Simulation summary

* PbGeO4 [Pnc2, orthorhombic]: PET-MAD-S 1.6 (machine-learned potential) bulk modulus 157 GPa
* MoNiGe [Pnma]: DFT-PBEsol bulk modulus 226 GPa
* SrMg2Zr2O7 [Imm2]: MACE-MPA-0 (machine-learned potential) bulk modulus 118 GPa
* LiRuF6 [P312, trigonal]: SevenNet-0 (machine-learned potential) bulk modulus 24 GPa
* AlSbO4 [I-4]: DFT-r2SCAN bulk modulus 18 GPa
* PbCaF4 [P4/mmm, tetragonal]: DFT-PBEsol bulk modulus 80 GPa
* TiVRu2Si4 [P4/mmm, tetragonal]: DFT-PBEsol bulk modulus 209 GPa
* Al5P3Sb2 [R3m, rhombohedral]: PET-OMat-S (machine-learned potential) bulk modulus 63 GPa
* CaLaNi2As2 [P-3m1, trigonal]: SevenNet-0 (machine-learned potential) bulk modulus 76 GPa
* HfSeH2 [R3m, rhombohedral]: DFT-r2SCAN bulk modulus 116 GPa
* Ti2ZrC [C2/m, monoclinic]: DFT-HSE06 bulk modulus 126 GPa
* V2Zn5Fe [C222, orthorhombic]: DFT-PBEsol (remark: doubtful: it relaxed to a cell whose proportions differ from the given one's by over 8%) bulk modulus 129 GPa
* Mg4ZnS5 [R-3m, rhombohedral]: DFT-PBEsol bulk modulus 82 GPa
* YPt2Zn [I4/mmm, tetragonal]: PET-OMAD-S (machine-learned potential) bulk modulus 142 GPa
* LaYAgZn [F-43m]: PET-OMat-S (machine-learned potential) bulk modulus 55 GPa
* Li2RbPS4 [I-42m]: SOGGA bulk modulus 31 GPa
* AuRhIn2 [P4/mmm, tetragonal]: DFT-PBEsol bulk modulus 137 GPa
* Rh3Si [P4/mmm]: MACE-MPA-0 (machine-learned potential) bulk modulus 239 GPa
* CdIn2SiO6 [R-3, rhombohedral]: DFT-r2SCAN bulk modulus 167 GPa
* Y3Pt2Zn [P4/mmm, tetragonal]: DFT-HSE06 bulk modulus 96 GPa
* HfMoN2 [Pnnm, orthorhombic]: DFT-PBEsol bulk modulus 311 GPa
* Pb2SiGe2 [Cm, monoclinic]: DFT-PBEsol bulk modulus 47 GPa
* CaLiBi [I4/mmm, tetragonal]: DFT-PBEsol bulk modulus 33 GPa
* YInTe2 [R-3m]: DFT-PBEsol bulk modulus 33 GPa